DFT results

compound  symmetry  case  theory  remark  result
tetragonal Pt2Si(211) surface  I4/mmm, #139  outer planes as cut: Si/Pt/Pt/Si at depths of 0.0/0.4/1.3/1.7 Å, axes: 4.0 × 4.0 × 6.0 Å  optB88-vdW//rev-vdW-DF2  not checked against measurements  surface energy per unit area (at mid-range chemical potentials) 1.75 J/m²
unsupported 6-cation-layer (001) slab cleaved from ferroelectric o-HfO2 (Pca21)  -  polar along c, added Cl⁻/H⁺ ion pairs at 1 per 26 Å² cell, anion on the positive face and cation on the negative  r2SCAN on r2SCAN+rVV10 geometries  not checked against measurements  surface energy per unit area (mean of both faces, relative to the crystal and free HCl at 0 K) 1.27 J/m²; E_rel w.r.t. monoclinic P21/c bulk and HCl(g) at 0 K 408.8 meV per cation; relative energy of the parent bulk polymorph, referenced to bulk monoclinic P21/c 61.7 meV per cation
vacuum-separated ZrO2 (010) slab containing 8 cation planes and constructed from the antipolar orthorhombic structure (space group Pbca)  -  indices based on a 10.1 × 5.3 × 5.1 Å unit cell, bare surfaces  r2SCAN on r2SCAN+rVV10 geometries  not checked against measurements  surface energy per unit area (mean of both faces) 1.72 J/m²; energy above the bulk monoclinic (P21/c) polymorph 383.6 meV per cation; relative energy of the parent bulk polymorph, referenced to bulk monoclinic P21/c 39.8 meV per cation; absolute vacuum-level difference between the two surfaces 0.00 eV
unsupported (001) slab of rutile TiO2 (space group P42/mnm) containing 3 cation layers  -  pristine surface, fixed symmetry  HSE06 on r2SCAN+rVV10 geometries  not checked against measurements; keeps its phase only while its symmetry is held  surface energy per unit area (mean of both faces) 2.16 J/m²; absolute vacuum-level difference between the two surfaces 0.00 eV
monoclinic CuAl(111) surface  C2/m, #12  outer planes as cut: AlCu/Cu/Al2/Cu2 at depths of 0.0/0.3/1.1/1.4 Å, axes: 12.1 × 4.1 × 6.9 Å  rev-vdW-DF2  not checked against measurements  surface energy per unit area 1.54 J/m²
orthorhombic HfSi(111) surface  Pnma, #62  outer planes as cut: Si/Hf/Si/Hf at depths of 0.0/0.7/0.8/1.1 Å, axes: 6.9 × 3.8 × 5.2 Å  RPBE//rev-vdW-DF2  not checked against measurements  surface energy per unit area 1.64 J/m²
m-Hf0.5Zr0.5O2 (-101) slab in vacuum (P21/c, 8 cation layers)  -  hafnium planes alternating with zirconium planes, each surface carrying 3 NH in place of 3 O per 35 Å² cell  LDA on r2SCAN+rVV10 geometries  not checked against measurements  surface energy per unit area (mean of both faces, relative to the crystal and free NH3 and H2O at 0 K) 2.84 J/m²; energy with respect to the bulk monoclinic (P21/c) phase and isolated NH3 and H2O molecules at 0 K 776.4 meV per cation; substitution energy relative to the clean slab, per O replaced by NH, with NH3 as reactant and H2O as by-product (negative if exothermic) 0.920 eV
orthorhombic ZrSi2(131) surface  Cmcm, #63  outer planes as cut: Si2/ZrSi/Si/Zr at depths of 0.0/0.2/2.1/2.2 Å, axes: 3.7 × 14.8 × 3.7 Å  rev-vdW-DF2  not checked against measurements  surface energy per unit area (at mid-range chemical potentials) 2.20 J/m²; surface energy per unit area (Si-poor limit) 2.22 J/m²; surface energy per unit area (Si-rich limit) 2.18 J/m²
free-standing wurtzite (P6_3mc) GaN(10-10) slab with 6 cation layers  -  2×1 lateral supercell (A = 33 Å²), top and bottom surfaces each carrying 2 NH3  r2SCAN on r2SCAN+rVV10 geometries  not checked against measurements  surface energy per unit area (mean of both faces, relative to the crystal and free NH3 at 0 K) -0.05 J/m²; total energy minus the energies of bulk wurtzite (B4, P63mc) and isolated NH3 at 0 K -9.4 meV per cation; E_ads per NH3 on the clean slab (negative if exothermic) -1.991 eV
NiAl  Pm-3m  (210) surface, outer planes as cut: Al/Ni/Al/Ni at depths of 0.0/0.6/1.3/1.9 Å  rev-vdW-DF2  not checked against measurements  surface energy per unit area (at mid-range chemical potentials) 1.97 J/m²; surface energy per unit area (Al-poor limit) 2.08 J/m²; surface energy per unit area (Al-rich limit) 1.85 J/m²
free-standing wurtzite (P6_3mc) ZnO(10-10) slab with 6 cation layers  -  2×1 lateral supercell (A = 34 Å²), top and bottom surfaces each carrying 5 H2O  r2SCAN+rVV10  this method missed its lab check  surface energy per unit area (mean of both faces, relative to the crystal and free H2O at 0 K) -1.18 J/m²; E_ads per H2O on the clean slab (negative if exothermic) -1.037 eV
(001)-cut slab of θ-Al2O3 (C2/m) with 6 cationic layers and vacuum on both sides  -  indexed on a 11.8 × 2.9 × 5.6 Å cell, 2×1 cell, with 1 × (O added as a peroxide) on each face per 34 Å² cell  LDA on r2SCAN+rVV10 geometries  not checked against measurements  surface energy per unit area (mean of both faces, relative to the crystal and free O2 at 0 K) 1.68 J/m²; formation energy from bulk corundum (α, R-3c) and free O2 molecules at 0 K 426.9 meV per cation; energy of the crystal that it was cut from relative to the bulk α (corundum, R-3c) phase 127.8 meV per cation; reaction energy per O added to the bare film as a peroxide from O2 (negative if favourable) -2.043 eV; absolute vacuum-level difference between the two surfaces 0.00 eV
tetragonal CuAl2(110) surface  I4/mcm, #140  outer planes as cut: Al/Cu2/Al/Al2 at depths of 0.0/0.8/1.6/2.9 Å, axes: 6.0 × 6.0 × 4.9 Å  optB88-vdW//rev-vdW-DF2  not checked against measurements  surface energy per unit area (at mid-range chemical potentials) 1.17 J/m²
orthorhombic ScSi(131) surface  Cmcm, #63  outer planes as cut: Si2/Sc/Sc/Si2 at depths of 0.0/0.4/1.7/2.1 Å, axes: 4.0 × 9.9 × 3.7 Å  rev-vdW-DF2  not checked against measurements  surface energy per unit area (at mid-range chemical potentials) 1.98 J/m²; surface energy per unit area (Si-poor limit) 2.23 J/m²; surface energy per unit area (Si-rich limit) 1.72 J/m²
(100)-oriented freestanding β-Ga2O3 (C2/m) film 8 cation layers thick  -  indices based on a 12.2 × 3.0 × 5.8 Å unit cell, bare surfaces  r2SCAN on r2SCAN+rVV10 geometries  not checked against measurements  surface energy per unit area (mean of both faces) 0.67 J/m²; energy relative to the bulk β (C2/m) phase 93.0 meV per cation; absolute vacuum-level difference between the two surfaces 0.00 eV
unsupported 3-cation-layer slab model of the (111) surface of cubic fluorite CeO2 (Fm-3m)  -  clean surface  one-shot HSE06 on r2SCAN+rVV10 orbitals and geometries  not checked against measurements  surface energy per unit area (mean of both faces) 0.81 J/m²; energy relative to the bulk cubic (fluorite, Fm-3m) phase 428.7 meV per cation